First-principles data

wurtzite GaN with 4.17% Sr and 4.17% Zr on the cation sublattice (stress-free, one quasi-random Ga44Sr2Zr2N48 cell, single domain) was studied in DFT-PBEsol (remark: not checked against measurements), where its C11 equals 303 GPa, its C12 equals 127 GPa, its C13 equals 100 GPa, its C33 equals 318 GPa and its C44 equals 80 GPa.

Al(acac)(CH3)2 adsorbed on Al-terminated θ-CuAl2(001) (acac: acetylacetonate) was studied in detailed balance with unit sticking on rev-vdW-DF2 (remark: this method missed its lab check on binding energies), where its base-10 logarithm of the desorption rate constant in s⁻¹ at 200 °C equals 0.0, its base-10 logarithm of the desorption rate constant in s⁻¹ at 300 °C equals 3.6 and its base-10 logarithm of the desorption rate constant in s⁻¹ at 400 °C equals 6.0.

Within HSE06-D3(BJ)//r2SCAN+rVV10, the reaction GeH2(g) + H* → GeH3* (insertion in a surface bond) at a surface Ge atom next to Si on H/Si(001)-(2×1) (2.36 nm² cell) (remark: not checked against measurements) is found to have an Ea (relative to the adsorbed state) of 0.24 eV, a ΔE‡ measured from the infinitely separated reactants of -0.89 eV and an activation energy of the reverse reaction of 1.53 eV.

Within r2SCAN+rVV10, polar Pca2₁ Hf0.75Zr0.25O2 containing La on 6.25% of cation sites together with compensating O-site vacancies on 1.56% of O sites (stress-free, one quasi-random Hf23Zr7La2O63 cell) (remark: not checked against measurements) is found to have a tr(ε∞)/3 of 4.78.

Within r2SCAN molecular dynamics, the O recoil in SiO2 (α-quartz structure, bonded to 2 Si, 180-atom cell at 0 K, kicked along [-0.78 1 -0.22 -0.16], 89° from pointing at a bonded neighbour, on a line that passes 0.8 Å from the O atom 3.5 Å ahead, one trajectory after a recoil of 13.1 eV) is found to have a PKA displacement at t = 2.68 fs of 0.34 Å, a PKA displacement at t = 4.48 fs of 0.55 Å, a PKA displacement at t = 6.29 fs of 0.76 Å, a PKA displacement at t = 8.17 fs of 0.96 Å, a PKA displacement at t = 12.3 fs of 1.34 Å and a PKA displacement at t = 18.78 fs of 1.77 Å.

F migration by the interstitial mechanism in NiSi in Pnma (on the way F takes a site of Si and pushes that atom out) was studied in r2SCAN+rVV10 on rescaled r2SCAN geometries (remark: not checked against measurements), where its 3D migration energy barrier Em without zero-point correction equals 0.80 eV and its Em for 3D diffusion (incl. r2SCAN ZPE) equals 0.77 eV.

Within r2SCAN+rVV10//rev-vdW-DF2, the reaction Ta(N(CH3)2)2(NH3)* → Ta(HN(CH3)2)(N(CH3)2)(NH2)* on N-terminated ε-TaN(10-11) (remark: the same calculation in rev-vdW-DF2 missed its lab check) is found to have an activation barrier relative to the adsorbed reactant of 1.31 eV.

A Zn atom (neighbours O at 1.91, 2.00 and 2.03 Å; nearest metal Zn at 2.90 Å; 2.0 Å from the defect) at an O vacancy (charge +1; the missing O was bonded to 2 Ga and 2 Zn; nearest metals Ga at 1.8 Å, Zn at 2.0 Å, Zn at 2.3 Å, Ga at 2.4 Å and Ga at 3.6 Å) in a-InGaZnO4 obtained at a quenching rate of 3 K ps⁻¹ was studied in HSE06 on r2SCAN geometries (remark: not checked against measurements; a learned potential made the glass; the isotropic part lacks core polarization; this form is never the stable one in HSE06), where its isotropic ⁶⁷Zn hyperfine coupling constant equals 83.3 MHz, its principal ⁶⁷Zn hyperfine coupling constant of smallest magnitude equals 74.4 MHz, its ⁶⁷Zn hyperfine principal value (intermediate in magnitude) equals 78.7 MHz and its largest-magnitude principal component of the zinc-67 hyperfine interaction equals 96.9 MHz.

(CH3)3CN adlayer on the Mo(111) surface (1.55 nm² cell) was studied in rev-vdW-DF2 (remark: not checked against measurements; a forced packing, past saturation), where its adsorbate formation energy, averaged over all adsorbates at 5.8/nm², with respect to CH4(g), NH3(g) and H2(g) equals 3.39 eV.

an isolated system of one neutral beryllium atom and one neutral sulfur atom (lowest electronic state found, spin-unrestricted) was studied in scalar-relativistic PBE0 (remark: unlike r2SCAN's), where its difference between the numbers of majority- and minority-spin electrons at 0.07 Å equals 0.00.

one Ar atom on freestanding N-doped porous graphene (one C₆ ring removed, N substituting for the 6 rim atoms) (at the transition state for passing through) was studied in r2SCAN+rVV10, where its out-of-plane distance from the sheet's midplane equals 0.00 Å, its lateral separation from the defect centre equals 0.00 Å, its atoms-in-molecules (Bader) charge of the argon atom equals -0.03 e, its minimum guest-to-sheet argon–nitrogen distance r_min equals 2.86 Å, its pore widening, taken as the average in-plane shift of the nearest atoms away from the guest equals 0.02 Å and its largest shift in position of a sheet atom equals 0.02 Å.

HfB12 in Fm-3m was studied in rev-vdW-DF2 (remark: not checked against measurements), where its harmonic formation free energy at 200 °C equals -0.211 eV/atom, its harmonic formation free energy at 300 °C equals -0.213 eV/atom and its harmonic formation free energy at 400 °C equals -0.216 eV/atom.